DFT results

Compound	Space group	System	Functional	Result
Ag2SnGeS4	Pmn21	(120) surface, ending in Sn over AgS2 and S, from the bulk band edges	DFT-HSE06	EA 3.5 eV
tetragonal CuFSeSr	#129	point defect F(Se)	DFT-HSE06	charge-state transition level (+1/-1) referenced to the VBM 1.14 eV; charge-state transition level (+1/-1) under the CBM 1.34 eV
monoclinic KP₃Si₂(11-1) surface	#15	top layer Si, then 2 P and 2 P, from the bulk band edges	DFT-HSE06	EA 3.7 eV
monoclinic F₄H₂Sn	#9	-	r2SCAN+rVV10	volume per atom 13 Å3/atom